Calculated properties

Formula; System; Method; Remark; Result
SiCl2(CH3)2* → SiCl(CH3)2* + Cl* on Ru(0001); -; r²SCAN+rVV10//rev-vdW-DF2; not checked against measurements; reaction energy at infinite separation of the adsorbed species -1.82 eV
pristine Mo(110); "reaction Mo(NtBu)2(NMe2)2 → Mo(NtBu)2(NMe2)* + NMe2* (Mo(NtBu)2(NMe2)2 = bis(tert-butylimido)bis(dimethylamido)molybdenum) at a full inhibitor layer of trimethoxy(propyl)silane (bound by Si(nPr)(OMe)3 → SiC5H13O2* + CH2O* + ½ H2; 2.0 per nm²), less one molecule per cell,, 1.54 nm² cell"; rev-vdW-DF2//r²SCAN+rVV10; "not checked against measurements; the inhibitors move aside, over an unknown barrier"; ΔE_rxn (separated reactants → adsorbed products) -1.41 eV
OH-terminated amorphous SiO2 (4.1 OH/nm²); "reaction O-H* + O-HfBr3* → (O)2HfBr2* + HBr (later ligand exchange; following O-H* + HfBr4 → O-HfBr3* + HBr; the grafted Hf is bonded to one O and one OH of the surface), 1.45 nm² cell"; ωB97M-V//r²SCAN+rVV10; "not checked against measurements; one patch of a glass that a learned potential made"; "energy change of reaction, final state = separated products 0.84 eV; reaction energy to separated products at the most favourable site found 0.77 eV; reaction energy ΔE before by-product desorption, products adsorbed 0.39 eV; energy required to desorb the gaseous product 0.45 eV"
bare C54-TiSi2(001) slab; "reaction Hf(OtBu)4 → C16H35HfO4* + H* (by C-H scission; Hf(OtBu)4 = tetrakis(tert-butoxo)hafnium), 1.57 nm² cell"; r²SCAN+rVV10; "not checked against measurements; the slab has a lower form"; ΔE_rxn (separated reactants → adsorbed products) -2.85 eV
amorphous HfO2 with 6.7 OH per nm²; "reaction O-H* + HfCp(NMe2)3 → O-Hf(C5H5)(NMe2)2* + HNMe2 (HfCp(NMe2)3 = (cyclopentadienyl)tris(dimethylamido)hafnium) at a full inhibitor layer of acetic acid (bound by AcOH + OH* → C2H3O2* + H2O; 6.7 per nm²), less one molecule per cell,, 1.19 nm² cell"; ωB97M-V//r²SCAN+rVV10; "not checked against measurements; a surface atom is drawn up, over an unknown barrier; one patch of a glass that a learned potential made; other bonds change too"; ΔE_rxn (separated reactants → adsorbed products) -0.91 eV
the reaction CH2CH* → CH2C* + H* on Rh(111); -; rev-vdW-DF2; not checked against measurements; reaction energy at infinite separation of the adsorbed species -0.48 eV
HCHO* → HCO* + H* on the Al-terminated θ-CuAl2(001) surface; -; optB88-vdW//rev-vdW-DF2; not checked against measurements; reaction energy at infinite separation of the adsorbed species 0.61 eV
reaction Ti(NH2)CpCl2* → TiCp(NH)Cl2* + H* on N/Ti-terminated TiN(100); -; r²SCAN+rVV10//rev-vdW-DF2; this method puts whole depositions too far uphill; reaction energy at infinite separation of the adsorbed species 0.89 eV